Computed values

The (110) facet of Cs2KRhF6 (cesium potassium rhodium fluoride) [Fm-3m, #225] (12.7 Å film) was studied in r2SCAN+SOC (remark: doubtful: it includes the strain energy of another functional's geometry), where its surface energy per unit area equals 0.40 J/m2.
Within r²SCAN, the (001) surface of Y4CoPd [C2/c] (10.2 Å film) is found to have an electronic density of states near the Fermi level (within about 0.2 eV) of 1.010 states/eV per atom.
Within mBEEF, a MgCdSSe(11-20) slab [P3m1, #156] (4.2 Å film) is found to have an ionization energy of 6.74 eV.
A neutral silver antisite on the sodium site (AgNa) in NaAg3S2 (sodium silver sulfide) [Fd-3m, #227] (24-atom cell, from the pure elements) was studied in HSE (remark: doubtful: it includes the strain energy of another functional's geometry), where its E_form equals 2.06 eV.
Vanadium at the tin position (site 2 of 2) in ordered Sn0.8Ge0.2Se2 [P-3m1, #164] (1 in 12) was studied in r2SCAN+D3(BJ), where its lattice constant a equals 3.771 Å, its unit-cell edge length c equals 30.80 Å, its average distance from the dopant site to its 6 nearest neighbors equals 2.517 Å and its per-atom volume change ΔV/V_0 equals -1.211 %.
an intermetallic Ca3Ag2Zn(101) slab [P4/mmm, #123] (13.8 Å film) was studied in PET-MAD-S 1.6 (machine-learned potential), where its surface energy per unit area equals 0.87 J/m2.
CuAlSnSe4 [I-4] was studied in DD-RSH-CAM, where its calculated largest eigenvalue gap in the neighborhood of the Fermi level equals 1.964 eV and its calculated energy separation between the highest filled and lowest empty states equals 1.964 eV. Experimentally, CuAlSnSe4 (tetragonal) has a band gap of 1.9 eV.
Oxygen at the nitrogen position (ON) (site 4 of 4) in InGa3Al2N6 (indium gallium aluminum nitride) [Pmm2, #25] (16.7% O) was studied in HSE, where its calculated largest eigenvalue gap in the neighborhood of the Fermi level equals 1.377 eV and its calculated energy separation between the highest filled and lowest empty states equals 0.000 eV.
Within HSE12s, an intermetallic Ti2ZnAl3(100) slab [Cmmm, #65] (7.7 Å film) (remark: doubtful: it includes the strain energy of another functional's geometry) is found to have a surface energy per unit area of 1.99 J/m2.
Within GGA-PBEsol, Pb6Sn6S8TeSe3 [Cm, #8] is found to have a crystallographic density D_x of 6.886 g/cm^3, a mean nearest-neighbour (NN) spacing of 2.911 Å, a lattice constant a of 41.60 Å, a b of 4.186 Å, a unit-cell edge length c of 7.244 Å and a conventional unit-cell parameter β of 99.94 °.
Within SevenNet-l3i5 (machine-learned potential), Cd4FeOTe3Se [P1, #1] is found to have a v_t (polycrystal) of 1.337 km/s and a Debye temperature (elastic) of 146.8 K.
A neutral S-on-Hf antisite in Hf2Zr2NbS10 [P-3m1] (45-atom cell) was studied in optB88-vdW, where its electronic density of states near the Fermi level (within about 0.4 eV) equals 0.192 states/eV per atom.
Within GGA-PBEsol, BiSbGa2O6 [Cm, #8] is found to have a volume per atom of 12.9 Å³/atom.
Within GGA-PBEsol, zirconium at the barium position (ZrBa) (site 2 of 2) in Ba3Cu4P4 (barium copper phosphide) [P-3m1, #164] (1 in 9) (remark: doubtful: this method may have relaxed the cell to another structure than the given one) is found to have an energy of substitution of 0.30 eV.
Within MACE-MPA-0 (machine-learned potential), Cs3TaS2Se2 [Fmm2] is found to have an E_f of -1.24 eV atom⁻¹.
Neutral interstitial oxygen (O_i) in YCuF6 (yttrium copper fluoride) [R-3, #148] (32-atom cell) was studied in MGGAC, where its total spin moment m_s of the cell equals 7.932 μ_B and its largest atomic spin magnetic moment equals 1.274 μ_B.
Within mBEEF, intermetallic MoRu4Co3 [Cmm2, #35] is found to have an electronic density of states near the Fermi level (within about 0.4 eV) of 0.933 states/eV per atom, a spin polarization near the Fermi level of -5.96 % and a largest atomic spin magnetic moment of 1.362 μ_B.
Within HSE, Y2Sc4O9 (yttrium scandium oxide) [Cm, #8] is found to have a lattice constant a of 13.52 Å, a b of 3.279 Å and a unit-cell edge length c of 8.167 Å.
The (11-20) facet of ZnSe (zinc selenide) [R3m, #160] (6.0 Å film) was studied in r²SCAN, where its ionization energy equals 6.10 eV. In experiments on ZnSe (F-43m), the ionisation energy is 6.82 eV (vacuum-cleaved surface).
Within r²SCAN, the (100) facet of Be3ZnO4 (beryllium zinc oxide) [I-42m, #121] (6.0 Å film) is found to have an electron affinity χ of 6.18 eV.
Within r²SCAN, a (001) film of VMo (about 12 Å thick ({100} on the underlying cubic axes), with W for the outermost Mo) is found to have a workfunction of 4.28 eV.
an intermetallic Co2AgAl(11-20) slab [P3m1, #156] (8.1 Å film) was studied in r²SCAN, where its electronic density of states near the Fermi level (within about 0.2 eV) equals 0.499 states/eV per atom, its spin polarization near the Fermi level equals -45.27 % and its largest atomic spin magnetic moment equals 2.147 μ_B.
Within GGA-PBEsol, TaNi5 [C2/m] is found to have a lowest ω_opt(Γ) (< 0 if imaginary) of 147.8 cm⁻¹.
Within LDA, the (111) surface of Ti6Al2C [Fm-3m] (9.4 Å film) is found to have an electronic density of states near the Fermi level (within about 0.2 eV) of 1.408 states/eV per atom, a spin polarization near the Fermi level of 13.03 % and a largest atomic spin magnetic moment of 0.547 μ_B.